Task: estimate the rSCAN result for Si$_2$CGe [R3m].
Answer: electronic DOS in a window of about ±0.4 eV centered on the Fermi energy 0.180 states/eV per atom

Task: estimate the WC result for the neutral C interstitial in NbS [P$\bar{3}$m1] (cell size N$_{atoms}$ = 36).
Answer: electronic DOS in a window of about ±0.4 eV centered on the Fermi energy 0.582 states/eV per atom